* Fe2O3 (space group R-3c), (10-11) surface, 7.8 Å thick film: DFT-PBEsol mean nearest-neighbor separation 1.822 angstrom, vertical distance between the film's topmost and bottommost nuclei 7.409 angstrom, shortest interatomic distance d_min 1.753 angstrom
* beta-Ge3N4 (space group P63/m), (0001) surface, 7.8 Å film: DFT-PBE mean nearest-neighbor separation 1.813 angstrom, vertical distance between the film's topmost and bottommost nuclei 6.897 angstrom, shortest interatomic distance d_min 1.740 angstrom
* Mg3P2 (space group P-3m1), (11-20) surface, 10.3 Å film: DFT-PBEsol mean nearest-neighbor separation 2.553 angstrom, vertical distance between the film's topmost and bottommost nuclei 8.475 angstrom, shortest interatomic distance d_min 2.499 angstrom
* MoGeSi (space group Pnma), (100) surface, 9.3 Å thick film: DFT-PBEsol mean nearest-neighbor separation 2.515 angstrom, vertical distance between the film's topmost and bottommost nuclei 8.165 angstrom, shortest interatomic distance d_min 2.471 angstrom
* MgCu2SnSe4 (space group C2/m), (100) surface, 6.3 Å film: DFT-PBE mean nearest-neighbor separation 2.453 angstrom, vertical distance between the film's topmost and bottommost nuclei 3.974 angstrom, shortest interatomic distance d_min 2.324 angstrom
* Cs2SnF6 (space group P-3m1), (11-20) surface, 12.6 Å thick film: DFT-PBEsol mean nearest-neighbor separation 2.199 angstrom, vertical distance between the film's topmost and bottommost nuclei 11.94 angstrom, shortest interatomic distance d_min 1.947 angstrom
* HgZnSe2 (space group R3m), (11-20) surface, 4.2 Å thick film: DFT-PBE mean nearest-neighbor separation 2.465 angstrom, vertical distance between the film's topmost and bottommost nuclei 2.754 angstrom, shortest interatomic distance d_min 2.400 angstrom
* Sn4As3 (space group R-3m), (10-11) surface, 10.7 Å film: DFT-PBE mean nearest-neighbor separation 2.766 angstrom, vertical distance between the film's topmost and bottommost nuclei 10.03 angstrom, shortest interatomic distance d_min 2.720 angstrom